Q: What does r²SCAN+D3(BJ) give for CaZn2WO6 [R3]?
A: The energy of formation is -2.28 eV per atom.

Q: What does hybrid DFT (HSE06) give for CsKSbF6 [P3m1, No. 156]?
A: The calculated band gap is 0.00 eV.

Q: What does DFT (r2SCAN) give for Fr2Na3I2Br3 [C2/m, No. 12]?
A: The mean distance from the Na site to its first shell of neighbours is 3.078 Å.

Q: What does DFT (PBEsol) give for Zr2CAs [P63/mmc, No. 194]?
A: The energy of formation is -1.07 eV per atom.

Task: estimate the MACE-MPA-0 (machine-learned potential) result for ordered Mg0.5Cd0.25Zn0.25Se [Cm, No. 8].
Answer: energy of formation -0.96 eV per atom

Q: What does GAM give for ordered Ga0.75Al0.25As0.5Sb0.5 [R3m, No. 160] (-2% [1-100] uniaxial strain)?
A: The lowest optical phonon at the zone centre (negative if imaginary) is 42.76 cm⁻¹.

Q: What does hybrid DFT (HSE06) give for SrPbHf2O6 [Imm2]?
A: The calculated band gap is 4.66 eV.

Task: estimate the hybrid DFT (HSE06) result for IrCuAl4 [R-3m].
Answer: lowest optical phonon at the zone centre (negative if imaginary) 86.21 cm⁻¹